Simulation summary

BiLaO2S (P3m1, no. 156) was studied in r2SCAN, where its Bader volume averaged over La sites equals 19.4 Å3, its Bader volume averaged over Bi sites equals 19.4 Å3, its Bader volume averaged over O sites equals 14.7 Å3 and its Bader volume averaged over S sites equals 27.9 Å3.
Within r2SCAN+rVV10, I2PbY2 (P-3m1, no. 164) is found to have a Bader volume averaged over Pb sites of 43.8 Å3, a Bader volume averaged over Y sites of 17.2 Å3 and a Bader volume averaged over I sites of 49.4 Å3.
Within r2SCAN, BCo6P (C2, no. 5) is found to have a Bader volume averaged over Co sites of 9.9 Å3, a Bader volume averaged over B sites of 7.9 Å3 and a Bader volume averaged over P sites of 12.0 Å3.
Within r2SCAN, B2CoIr2Lu (Cmmm, no. 65) is found to have a Bader volume averaged over Lu sites of 12.9 Å3, a Bader volume averaged over Co sites of 10.8 Å3, a Bader volume averaged over Ir sites of 17.4 Å3 and a Bader volume averaged over B sites of 7.3 Å3.
Within r2SCAN+U, NH4CuCl3 (P-4m2) is found to have a Bader volume averaged over N sites of 14.2 Å3, a Bader volume averaged over H sites of 2.8 Å3, a Bader volume averaged over Cu sites of 10.5 Å3 and a Bader volume averaged over Cl sites of 26.0 Å3.
Pb8Y6OF32 (R-3) was studied in r2SCAN, where its Bader volume averaged over Pb sites equals 20.6 Å3, its Bader volume averaged over Y sites equals 11.6 Å3, its Bader volume averaged over O sites equals 13.1 Å3 and its Bader volume averaged over F sites equals 13.7 Å3.
Within r2SCAN, O5Sb5Sm9 (P4/n, no. 85) is found to have a Bader volume averaged over Sm sites of 19.1 Å3, a Bader volume averaged over Sb sites of 43.6 Å3 and a Bader volume averaged over O sites of 14.0 Å3.
Within r2SCAN, Al3MnRu4 (Pmmm, no. 47) is found to have a Bader volume averaged over Mn sites of 9.8 Å3, a Bader volume averaged over Ru sites of 20.3 Å3 and a Bader volume averaged over Al sites of 5.1 Å3.